Formula & Case & Theory & Remark & (0/-2) charge transition level above the VBM of monoclinic HfO$_2$ [eV] & (0/-2) charge transition level below the CBM of monoclinic HfO$_2$ [eV] & (0/-2) charge transition level above the VBM of amorphous SiO$_2$ [eV] & (0/-2) charge transition level below the CBM of amorphous SiO$_2$ [eV] \\
\hline
O vacancy near the monoclinic-HfO$_2$(001)/amorphous-SiO$_2$ interface & depth 3.4 Å into m-HfO$_2$ measured from interface 1, 3 Hf neighbours & HSE06 hybrid DFT & one site in one model; this method missed its lab check & 5.31 & 0.37 & 5.87 & 1.61 \\